First-principles data

HSEsol run on cubic Ba1 Ca1 O6 Ti2 [Fm-3m] finished: calculated energy band gap = 3.28 eV
DFT-LDA run on rhombohedral Sc4 Se1 Te2 [R-3m] finished: electronic density of states near the Fermi level (within about 0.2 eV) = 1.021 states/eV per atom
WC+SOC run on cubic In3 Na1 [Pm-3m] (remark: doubtful) finished: average electron speed at the Fermi level = 9.925 10⁵ m/s
SCAN run on defect chalcopyrite ZnGa2S4 finished: calculated direct band gap = 2.921 eV
HSE06@PBE run on MgSn5O6 [P4mm], +3% biaxial strain in the (001) plane, other dimensions held finished: calculated energy band gap = 1.69 eV
DFT (PBE) run on AlB2-type TaB2 [P6/mmm] (remark: without LO-TO splitting) finished: highest-frequency Γ mode without LO–TO splitting = 796 cm^-1
MACE-MPA-0 (machine-learned potential) run on orthorhombic Al1 As2 Ga2 P1 [Imm2] finished: atomic volume = 22.6 Å³/atom
RPBE run on monoclinic Cd3 O8 Sn1 Zn4 [Cm] finished: calculated energy band gap = 0.78 eV
DFT (PBE) run on rhombohedral Co3 Cu2 Fe2 Pr2 [R-3m] finished: length of lattice vector a = 5.101 Å, unit cell dimension c = 37.58 Å
PET-OMAD-S (machine-learned potential) run on GeSi5N8 [Pm], +3% uniaxial strain along [010] finished: atomic volume = 11.0 Å³/atom
MACE-MPA-0 (machine-learned potential) run on Al2O2Se [I4/mmm] finished: atomic volume = 12.5 Å³/atom
r2SCAN+rVV10 run on tetragonal Ag1 O1 [P42/mmc] (remark: doubtful: it includes the strain energy of another functional's geometry) finished: E_f = -0.22 eV per atom [experimental value: Ag1 O1 (P21/c): formation enthalpy = -12.15 kJ/mol (298 K)]